MoW<sub>2</sub>N<sub>3</sub> (R32), neutral B<sub>i</sub>, supercell of 24 atoms
functional: PBEsol
D(E) averaged from about 0.4 eV below to about 0.4 eV above E<sub>F</sub>: 0.431 states/eV per atom

low-temperature Sn<sub>2</sub>Ni<sub>3</sub>
functional: PBE
D(E) averaged from about 0.4 eV below to about 0.4 eV above E<sub>F</sub>: 0.584 states/eV per atom